Calculated properties

[HSE06] 3C-CSi, Si-site Ni, 3C polytype, charge +1, spin 1/2, about C3v symmetry, nucleus: Si with 4 C at 1.88 to 1.89 Å, 3.07 Å from the atom with the most spin, mean of 3 alike (remark: the isotropic part lacks core polarization): principal ²⁹Si hyperfine value (smallest in size) = 11.2 MHz, principal ²⁹Si hyperfine value (middle in size) = 11.6 MHz, principal ²⁹Si hyperfine value (largest in size) = 12.0 MHz
[HSE06] diamond cubic Si (space group Fd-3m, #227), pair made of substitutional Te and substitutional Bi, charge 0, spin 1/2, about C3v symmetry, nucleus: Si with 4 Si at 2.36 Å, 4.48 Å from the atom with the most spin, mean of 3 alike, the lower in isotropic coupling's size of 2 such (remark: probably depends on the cell's size; the isotropic part lacks core polarization): principal ²⁹Si hyperfine value (smallest in size) = -13.8 MHz, principal ²⁹Si hyperfine value (middle in size) = -13.8 MHz, principal ²⁹Si hyperfine value (largest in size) = -14.2 MHz
[HSE06] beta-N4Si3, pair made of a Si-on-N antisite and N-site C, charge +1, spin 1/2, on the N site with 3 Si at a mean 1.73 Å and the N site with 3 Si at a mean 1.73 Å, about C1 symmetry, nucleus: Si with 3 N at 1.69 to 1.70 Å and 1 Si at 2.32 Å, 2.32 Å from the atom with the most spin (remark: this charge is never the stable one; the isotropic part lacks core polarization): principal ²⁹Si hyperfine value (smallest in size) = -74.1 MHz, principal ²⁹Si hyperfine value (middle in size) = -75.5 MHz, principal ²⁹Si hyperfine value (largest in size) = -143 MHz